Calculated properties

According to r2SCAN ΔSCF, an O atom (neighbours Ga at 1.82 Å (which has 4 O), In at 2.10 Å (5 O), In at 2.17 Å (6 O)) in amorphous oxide with a metal composition of In:Ga:Zn = 2:1:1 (defect-free, quenched sample 5) (remark: not checked against measurements; a learned potential made the glass) has a core-level O 1s binding-energy shift (relative to its element's mean in the defect-free film) of 0.09 eV. At the r2SCAN ΔSCF level, an O atom (neighbours Ga at 1.96 Å (which has 4 O), Ga at 1.97 Å (4 O), Zn at 2.07 Å (3 O), Zn at 2.07 Å (4 O); 1.94 Å from the defect) at an O vacancy holding one H (charge +1; as H on metal; the missing O was bonded to 1 In, 1 Ga and 1 Zn; nearest metals Zn at 1.8 Å, Ga at 2.2 Å, In at 2.2 Å, Ga at 3.2 Å and Zn at 3.7 Å) in a-InGaZnO4 (low density, 4.75 g/cc) (remark: not checked against measurements; a learned potential made the glass; without the cell's charged background, about 0.2 eV higher per unit of positive charge) shows a core-level O 1s binding-energy shift (relative to its element's mean in the defect-free film) of 0.83 eV. According to r2SCAN ΔSCF, a Mg–vacancy defect pair (Mg_Ti–V_O) in anatase TiO2 (I41/amd) (charge 0, atom: O with 2 Ti at 1.88 Å and 1 Mg at 2.01 Å, 2.0 Å from the defect) (remark: such values missed their lab check) has a core-level O 1s binding-energy shift (relative to the perfect crystal) of -0.33 eV, an initial-state part of the O 1s shift (relative to the perfect crystal) of -0.46 eV and a final-state (screening) part of the O 1s shift (relative to the perfect crystal) of 0.13 eV. According to LAK ΔSCF on r2SCAN geometries, an O atom (of a hydroxyl; neighbours Ga at 1.85 Å (which has 4 O), In at 2.13 Å (5 O); H at 0.999 Å; 1.0 Å from the defect) at interstitial H (charge -1; as a hydroxyl; nearest metals Ga at 2.5 Å, Ga at 2.6 Å, Ga at 2.6 Å, In at 2.7 Å and Ga at 3.4 Å) in amorphous oxide with a metal composition of In:Ga:Zn = 1:2:1 (remark: a learned potential made the glass; metals trap two of the electrons, and in HSE06 such forms are almost never as stable as charge +1; includes a lasting rearrangement of the glass; without the cell's charged background, about 0.2 eV higher per unit of positive charge) has a core-level O 1s binding-energy shift (relative to its element's mean in the defect-free film) of 1.18 eV. At the r2SCAN ΔSCF on r2SCAN+rVV10 geometries level, an O atom (in C2H4O2; bonded to H and C) of reacted acetic acid (turned into C3H7O2 (with CH3 from the slab, on Si)) on (101)-oriented α-cristobalite SiO2 with surface concentrations of 2.4 × 10¹⁴ OSi(CH3)3/cm² and 2.4 × 10¹⁴ OH/cm² (coverage 0.61 per nm²) (remark: not checked against measurements; one of several forms of this termination; other products may be lower) shows a core-level O 1s binding-energy shift (relative to O bonded to H and C in gaseous AcOH) of -2.58 eV, an initial-state part of the O 1s shift (relative to O bonded to H and C in gaseous AcOH) of -1.31 eV and a final-state (screening) part of the O 1s shift (relative to O bonded to H and C in gaseous AcOH) of -1.27 eV. At the PBEsol ΔSCF on r2SCAN+rVV10 geometries level, an O atom (in C8H10O2Ru; bonded to C; one of 2 alike) of the adsorbed product of the step Ru(dmbd)(CO)3 → Ru(dmbd)(CO)2* + CO* (dmbd = 2,3-dimethylbutadiene) on bare Rh(111) slab (coverage 1.01 per nm²) (remark: not checked against measurements; the product may have lower forms) shows a core-level O 1s binding-energy shift (relative to O bonded to C in gaseous Ru(dmbd)(CO)3, after adding the adsorbate-free surface's work function) of -2.91 eV. At the HSE06 ΔSCF on r2SCAN geometries level, an As substitutional on O (As_O) in α-Al2O3 (R-3c) (charge +1, atom: O with 3 Al at 1.87 to 2.16 Å and 1 As at 1.98 Å, 2.0 Å from the defect) (remark: such values missed their lab check) shows a core-level O 1s binding-energy shift (relative to the perfect crystal) of 0.68 eV. According to PBEsol ΔSCF on r2SCAN+rVV10 geometries, a surface O atom (bonded to H and 3 La; 0.3 Å below the surface's top heavy atom; one of 10 alike) of hexagonal La2O3(0001) hydroxylated to 10.0 OH groups/nm² (remark: its lab check passed, but had no case like this; one of several forms of this termination; the surface is metastable, as it has a lower form; the substrate's O line converged slowly; a little less sure, as it converged slowly) has a core-level O 1s binding-energy shift (relative to the substrate's own line) of 2.35 eV.